Computed values

Task: estimate the r2SCAN meta-GGA result for La₃AuZn₃ [Imm2].
Answer: mean La Bader volume 26.0 Å³, mean Au Bader volume 27.9 Å³ and mean Zn Bader volume 23.9 Å³

Q: What does r2SCAN+rVV10 give for Sn₃SbTe₄ [I4/mmm]?
A: The mean Sn Bader volume is 25.8 Å³, the mean Sb Bader volume is 29.0 Å³ and the mean Te Bader volume is 36.3 Å³.

Q: What does r2SCAN+U give for Sr₂CeMnO₆ [P2₁/c]?
A: The mean Sr Bader volume is 16.4 Å³, the mean Ce Bader volume is 14.8 Å³, the mean Mn Bader volume is 6.7 Å³ and the mean O Bader volume is 13.3 Å³.

Q: What does r2SCAN+rVV10 give for BaYAuTe₂S [Cmcm]?
A: The mean Ba Bader volume is 26.8 Å³, the mean Y Bader volume is 15.7 Å³, the mean Au Bader volume is 24.4 Å³, the mean Te Bader volume is 39.4 Å³ and the mean S Bader volume is 26.0 Å³.